Calculated properties

Formula & Symmetry & System & Method & Remark & Result \\
\hline
Rh2 Si2 U1 & Fmmm & +2.25% biaxial strain parallel to (110) & DFT-PBEsol & - & cell parameter a 5.556 angstrom; unit cell dimension b 5.741 angstrom; lattice parameter c 10.21 angstrom; mass density 10.20 g/cm^3; average nearest-neighbour interatomic distance 2.527 angstrom; minimum first-shell distance around Si 2.392 angstrom \\
Fe1 Ge2 Rh1 Sr2 & P$\bar{4}$m2 & - & DFT-PBEsol & - & ΔH$_{f}$ -0.5 eV/atom \\
Al8 Cu3 Ti1 & C222 & P = 12 GPa & DFT (r2SCAN) & - & cell volume per atom 14 Å³/atom \\
Hf3 In4 Pb1 Te4 & Pm & - & HISS & - & theoretical bandgap energy 0.0 eV \\
Cu2SiSe3 & Cc & - & DFT (r2SCAN) & - & cell volume per atom 21 Å³/atom \\
Fe1 Ga5 Lu1 & P4/mmm & - & OFR2 & doubtful: it includes the strain energy of another functional's geometry & ΔH$_{f}$ -0.4 eV/atom \\
Mg1 N1 O1 Sc1 & Pbcm & - & DFT (r2SCAN) & - & m$_{e}$* 0.67 m₀ \\
WMo3 & Fm-3m & at 5 GPa & DFT (r2SCAN) & - & G$_{Hill}$ 146.3 GPa; E$_{Hill}$ 378.5 GPa; C11 544.8 GPa; C12 186.1 GPa; C44 127.6 GPa; Poisson's ratio from the Hill-averaged bulk and shear moduli 0.294 \\
Ag1 Co1 Sn6 & R$\bar{3}$ & - & PET-OMat-S (machine-learned potential) & - & lowest optical phonon frequency at Γ (imaginary shown as negative) 34.44 cm^-1 \\
Ba1 In4 Ir1 Rh2 & R$\bar{3}$m & - & PET-OMAD-S (machine-learned potential) & - & lowest optical phonon frequency at Γ (imaginary shown as negative) 65.54 cm^-1 \\
Co7 Fe2 & P$\bar{3}$1m & - & MACE-MPA-0 (machine-learned potential) & without LO-TO splitting & highest phonon wavenumber at q = 0 (without LO–TO splitting) 214 cm^-1 \\
Pb1 Rb2 Te2 & Ibam & +0.75% biaxial strain parallel to (001) & DFT (r2SCAN) & - & harmonic mean of the directional hole effective masses 1.658 m₀; elastic strain energy 0.426 meV per atom; mean in-plane stress (negative in compression) 0.198 GPa \\